First-principles data

clean (1̄11)-oriented monoclinic HfO₂ surface, surface O atom (bonded to Hf, and to W of the adsorbate; 1.2 Å above the adsorbate-free surface's top heavy atom) beside reacted WCl6 (split into Cl5W (on Hf and O) and Cl (on Hf)), at a coverage of 0.76/nm² by r2SCAN ΔSCF on r2SCAN+rVV10 geometries (remark: its lab check passed, but had no case like this; other products may be lower) → initial-state part of the O 1s shift (relative to the substrate's own line) 1.64 eV
hydroxylated (0001) slab of hexagonal La₂O₃ (OH coverage: 10.0 nm⁻²), surface O atom (bonded to 4 La; 3.4 Å below the adsorbate-free surface's top heavy atom) beside reacted ClF3 (split into ClF2 (on La) and F (on La)), at a coverage of 0.83/nm² by r2SCAN ΔSCF on r2SCAN+rVV10 geometries (remark: its lab check passed, but had no case like this; one of several forms of this termination; the surface is metastable, as it has a lower form; the substrate's O line converged slowly; other products may be lower) → initial-state part of the O 1s shift (relative to the substrate's own line) -0.13 eV
monoclinic ZrO₂, Y_Zr–La_Zr center, charge 0, atom: O with 1 O at 1.50 Å, 2 Zr at 2.13 to 2.82 Å, 1 Y at 2.20 Å and 1 La at 2.57 Å, 2.2 Å from the defect by r2SCAN ΔSCF (remark: such values missed their lab check) → initial-state part of the O 1s shift (relative to the same site in the perfect crystal) 3.14 eV
(001) silicon with HfO₂ over an interlayer of SiO₂, O atom (bonded to 2 Si at 1.65 to 1.66 Å with an angle of 145°; 1.7 Å from the defect's centre; 0.1 Å into the Si from the Si/SiO2 interface at the channel's upper face) at a Si dangling bond (backed by two Si and one O) (charge 0; spin moment 1 μB; 0.6 Å into the Si from the Si/SiO2 interface at the channel's upper face) in a stack by PBEsol ΔSCF on HSE06 geometries (remark: atoms' shifts narrowly missed their lab check; one small model of the interface; includes this model's interface dipole) → initial-state part of the O 1s shift (relative to the mean line inside the amorphous SiO2 on the channel's upper face without the defect) 0.08 eV, final-state (screening) part of the O 1s shift (relative to the mean line inside the amorphous SiO2 on the channel's upper face without the defect) -1.19 eV
SiO₂/Si₃N₄ interface, O atom (bonded to 1 Si at 1.64 Å and 1 As at 1.83 Å with an angle of 110°; bonded to the added As; 0.9 Å into the amorphous Si3N4 from the interface) at a Si dangling bond (backed by two N and one O) with As in place of the Si (charge -1; spin moment 1 μB; 0.1 Å into the amorphous Si3N4 from the interface) in a stack by PBEsol ΔSCF on HSE06 geometries (remark: atoms' shifts narrowly missed their lab check; one small model of the interface; includes this model's interface dipole) → initial-state part of the O 1s shift (relative to the mean line inside the amorphous SiO2 without the defect) -0.83 eV, final-state (screening) part of the O 1s shift (relative to the mean line inside the amorphous SiO2 without the defect) -1.27 eV
a-ZrO₂/a-Al₂O₃ stack, O atom (bonded to 2 Zr at 1.98 to 2.03 Å with an angle of 139°; 5.3 Å from the defect's centre; 5.2 Å into the amorphous ZrO2 from the other interface) at an O vacancy (charge +1; spin moment 1 μB; 1.8 Å into the amorphous ZrO2 from the interface) in a stack by PBEsol ΔSCF on HSE06 geometries (remark: atoms' shifts narrowly missed their lab check; one small model of the interface) → initial-state part of the O 1s shift (relative to the mean line inside the amorphous ZrO2 without the defect) -0.08 eV, final-state (screening) part of the O 1s shift (relative to the mean line inside the amorphous ZrO2 without the defect) -0.13 eV
α-cristobalite SiO2(101) with 4.9 single silanols per nm², O atom (in C3H9O5Si; bonded to O and Si) of the adsorbed product of the step O-SiMe(OMe)2* + O3 → O-Si(OMe)2(OOOMe)* (earlier: SiMe(OMe)3 binds at O-H and loses OMe as MeOH), coverage 0.61 per nm² by r2SCAN ΔSCF on r2SCAN+rVV10 geometries (remark: its lab check passed, but had no case like this; the product may have lower forms) → initial-state part of the O 1s shift (relative to the substrate's own line) 1.14 eV
hydroxylated α-Al₂O₃(0001) slab carrying 15.3 bridging OH groups per square nanometer of surface, O atom (in C2CoO2; bonded to C; one of 2 alike) of the adsorbed product of the step O-H* + CoCp(CO)2 → O-Co(CO)2* + CpH, at a coverage of 0.73/nm² by r2SCAN ΔSCF on r2SCAN+rVV10 geometries (remark: its lab check passed, but had no case like this; the product may have lower forms) → initial-state part of the O 1s shift (relative to the substrate's own line) 3.37 eV
Ge(100)-(2×1) with the dangling bond of every dimer atom saturated by one H, O atom (in HO3; bonded to O, and to Ge of the surface) of reacted O3 (turned into HO3 (with H from the slab, on Ge)), at a coverage of 0.78/nm² by r2SCAN ΔSCF on r2SCAN+rVV10 geometries (remark: not checked against measurements; other products may be lower) → initial-state part of the O 1s shift (relative to O bonded to O in gaseous O3) -1.98 eV
uncovered (111) face of Y₂O₃ in its bixbyite form, O atom (in C5HF6O2; bonded to C, and to Y of the surface) of reacted hexafluoroacetylacetone (enol) (split into C5HF6O2 (on Y) and H (on O)), at a coverage of 0.52/nm² by r2SCAN ΔSCF on r2SCAN+rVV10 geometries (remark: its lab check passed, but had no case like this; other products may be lower) → initial-state part of the O 1s shift (relative to the substrate's own line) 2.91 eV
adsorbate-free Rh(111), O atom (bonded to N) of intact adsorbed Co(CO)3(NO), at a coverage of 1.01/nm² by r2SCAN ΔSCF on r2SCAN+rVV10 geometries (remark: not checked against measurements; at best metastable, as a reacted form is lower) → initial-state part of the O 1s shift (relative to O bonded to N in gaseous Co(CO)3(NO), after adding the adsorbate-free surface's work function) 0.35 eV
HfZrO4 [Pc], Al on Zr's site next to Y on Hf's site, polar orthorhombic phase, Hf and Zr in alternate (001) planes, charge 0, atom: O with 1 O at 1.51 Å, 1 Al at 2.08 Å, 1 Zr at 2.18 Å and 1 Y at 2.39 Å, 2.1 Å from the defect by r2SCAN ΔSCF (remark: such values missed their lab check) → initial-state part of the O 1s shift (relative to the same site in the perfect crystal) 2.48 eV
adsorbate-free Pd(111), O atom (bonded to C; O-C 1.14 Å; one of 3 alike) of intact adsorbed Mo(CO)6, at a coverage of 0.95/nm² by r2SCAN ΔSCF on r2SCAN+rVV10 geometries (remark: not checked against measurements; at best metastable, as a reacted form is lower) → initial-state part of the O 1s shift (relative to O bonded to C in gaseous hexacarbonylmolybdenum, after adding the adsorbate-free surface's work function) 0.05 eV
SiO2 on 4H-SiC(1-100), O atom (bonded to 2 Si at 1.63 to 1.65 Å with an angle of 123°; 3.4 Å from the defect's centre; 0.3 Å into the amorphous SiO2 from the interface) at interstitial H (charge 0; spin moment 1 μB; 0.1 Å into the 4H-SiC from the interface) in a stack by PBEsol ΔSCF on HSE06 geometries (remark: atoms' shifts narrowly missed their lab check; one small model of the interface) → initial-state part of the O 1s shift (relative to the same atom without the defect) -0.02 eV, final-state (screening) part of the O 1s shift (relative to the same atom without the defect) 0.01 eV